Simulation summary

cubic BN [F-43m], zinc at the boron position, charge +1, spin 1, about C3v symmetry, nucleus: B with 4 N at 1.54 to 1.57 Å, 1.54 Å from the atom with the most spin, mean of 6 alike | DD-PBE0 on HSE06 geometries | a_iso(¹¹B): -6.73 MHz | A_dip(¹¹B) (A∥ = A_iso + 2A_dip): 0.85 MHz | ¹¹B quadrupolar coupling constant CQ: 0.29 MHz | N↑ − N↓ in the atom's Voronoi cell: 0.000 electrons